compound; symmetry; case; method; remark; result
the gas-phase protolysis BCl2F + HF → BClF2 + HCl; -; -; ωB97X-D3(BJ); -; "B-Cl distance (reacting bond in the first reactant) 1.74 Å; B-Cl Mayer bond order (reacting bond in the first reactant) 1.31; Hirshfeld charge on the B in the first reactant 0.25 e; H-F distance (reacting bond in the second reactant) 0.93 Å; H-F Mayer bond order (reacting bond in the second reactant) 0.97"
YAG (YAG); Ia-3d; Ce substituting for Al, substitutional site 16a, coordination number 6 with O ligands, mean bond length at the site 1.92 Å; r²SCAN with HSE06 band edges; "such peaks were too low in GaN; not checked against measurements"; emission peak if radiative (hole capture at charge 0) 3.03 eV
Si4O5N2 film on the Si(001) substrate; -; "Si atom (bonded to 3 O at 1.59 to 1.63 Å and 1 N at 1.72 Å; 3.0 Å from the defect's centre; 0.9 Å into the amorphous Si4O5N2 from the interface) at an N vacancy (charge 0; spin moment 1 μB; 3.0 Å into the amorphous Si4O5N2 from the interface) in a stack"; DFT-HSE06; "one small model of the interface; atoms move off their sites"; intrinsic-atomic-orbital (IAO) charge of Si (ground state) 1.73 e
NiAl; Pm-3m; randomly placed Ru atoms on Ni sites, 11.8 per 100 lattice sites, or 24% of the Ni sites, atoms at rest, averaged over directions; LDA + Kubo-Greenwood on PBEsol geometries; -; "residual resistivity 47.0 μΩ cm; residual resistivity per defect concentration 4.0 μΩ cm per % of sites"
an O vacancy near the interface of Hf0.5Zr0.5O2/SiO2 on Si(001); -; 0.1 Å into the amorphous SiO2 from interface 2, the first interface of SiO2 with Hf0.5Zr0.5O2, at a site bonded to 1 Hf + 1 Si + 1 Zr; DFT-HSE06; "one site in one model; not converged with the cell's size; this method missed its lab check; includes rebonding"; mass-weighted displacement ΔQ between the charge states (+2/+1) 11.2 amu^½ Å
cobalt; P63/mmc; uniaxial tension along [0001] superimposed on a constant hydrostatic pressure of 8 GPa, other stress components relaxed, stress and strain relative to the hydrostatic state; RPBE; -; "true tensile stress (at 1% tensile strain) 3.72 GPa; true tensile stress (at 2.5% tensile strain) 8.82 GPa; true tensile stress (at 5% tensile strain) 16.2 GPa; true tensile stress (at 7.5% tensile strain) 22.5 GPa; true tensile stress (at 10% tensile strain) 27.6 GPa"
(110) face of GaSb with no preadsorbed species; -; "etch step *GaBr + HBr(g) → *GaBr-Br + H (on 1 Sb), where Br is shared with Ga (HBr splitting its H-Br bond; once the site has reacted with 1 HBr), 1.58 nm² surface cell"; HSE06-D3(BJ)//r²SCAN+rVV10; not checked against measurements; reaction energy (from the separated reactants to the product) -0.30 eV
GaEt3 adsorbed on fluorinated bixbyite In2O3(111), with 3.4 bridging F per nm²; -; molecularly adsorbed at 0.56 per nm²; r²SCAN+rVV10 in VASP; "not checked against measurements; at best metastable, as a reacted form is lower in r2SCAN+rVV10"; adsorption energy (negative if bound) -1.43 eV